formula; system; functional; remark; result
clean rutile SnO₂ (110) surface; ordered monolayer of the phosphonic acid C6H7O3P (R-PO(OH)2 → RPO3H* + H*, R = phenyl, H* on a surface anion); optB88-vdW on rev-vdW-DF2 geometries; "this kind of calculation missed its lab check; sensitive to the slab's thickness; at one density or more, not every molecule is bonded to the surface; at one density or more, protons moved, so the layer isn't quite the equation's product; at one density or more, a proton has passed between the heads, so the equation gives their average form"; packing density with the lowest energy per molecule (out of 2.33, 3.11 and 4.66) 2.33 molecules/nm²
pristine Pt(111); ordered monolayer of the phosphonic acid C12H27O3P (R-PO(OH)2 → RPO3H* + ½ H2, R = dodecyl); optB88-vdW on rev-vdW-DF2 geometries; "this kind of calculation missed its lab check; at one density or more, includes a rearrangement of the surface"; packing density with the lowest energy per molecule (out of 3.75, 4.28 and 5) 3.75 molecules/nm²
bare Ag(111); ordered monolayer of the thiol C11H22S (R-SH → RS* + ½ H2, R = undec-10-enyl); rev-vdW-DF2; "this kind of calculation missed its lab check; without the metal adatoms that real thiolates bind"; packing density with the lowest energy per molecule (out of 3.97, 4.63 and 5.56) 4.63 molecules/nm²
bare RuAl(110); ordered monolayer of the thiol C8H18S (R-SH → RS* + ½ H2, R = octyl); r2SCAN+rVV10 on rev-vdW-DF2 geometries; "this kind of calculation missed its lab check; r2SCAN+rVV10's magnetism here may be an artefact"; packing density with the lowest energy per molecule (out of 3.19, 3.99 and 5.32) 3.99 molecules/nm²
bare tetragonal SrTiO3(001), SrO-ended; ordered monolayer of the carboxylic acid C5H10O2 (R-COOH → RCOO* + H*, R = butyl, H* on a surface anion); rev-vdW-DF2; this kind of calculation missed its lab check; packing density with the lowest energy per molecule (out of 3.3 and 4.95) 3.30 molecules/nm²
pristine Ti(0001); ordered monolayer of the thiol C6H6S (R-SH → RS* + ½ H2, R = phenyl); rev-vdW-DF2; "this kind of calculation missed its lab check; r2SCAN+rVV10's magnetism here may be an artefact; at one density or more, a ring has leant over, and binds through its carbons; at one density or more, without spin, though the layer may be magnetic; at one density or more, a packing with broken molecules is lower, so the layer may not last"; packing density with the lowest energy per molecule (out of 3.37, 3.85 and 4.49) 3.85 molecules/nm²